Simulation summary

HfF4(100) with a single HfF4 unit added, reaction Hf(OCH3)3* + F* + CH3OH(g) → Hf(OCH3)4* + HF(g) at the added Hf atom (originally bonded to 6 F), simulation cell with a 1.52 nm² cross-section parallel to the surface | ωB97M-V//r2SCAN+rVV10 (remark: not checked against measurements) | reaction energy of the ligand's uptake 0.28 eV